Q: What does r2SCAN with HSE06 band edges give for a nitrogen atom occupying an oxygen lattice site in pyrochlore yttrium pyrogermanate (Fd-3m) (48f site, fractional coordinates 0.42, 0.12, 0.12) (remark: further charges may be stable)?
A: The ε(+3/0) − Ev is 1.40 eV, the Ec − ε(+3/0) is 3.79 eV, the ε(0/-1) − Ev is 2.38 eV and the Ec − ε(0/-1) is 2.81 eV.

Task: estimate the r2SCAN with HSE06 band edges result for a fluorine atom occupying an oxygen lattice site in tetragonal strontium magnesium tungstate (Sr2MgWO6) (I4/m) (Wyckoff site 8h, x = 0.22, y = 0.29, z = 0) (remark: further charges may be stable).
Answer: ε(+1/0) − Ev 3.67 eV and Ec − ε(+1/0) 0.78 eV

Task: estimate the r2SCAN+rVV10 result for Ba3Sr2Au4Zn2 (P-3m1).
Answer: electronic density of states N(EF) with SO coupling 0.63 per eV per atom

Q: What does r²SCAN give for the (110) facet of orthorhombic zirconium molybdate (O-terminated, with O, O and Mo beneath, from the bulk band edges)?
A: The CBM depth below vacuum is 5.70 eV.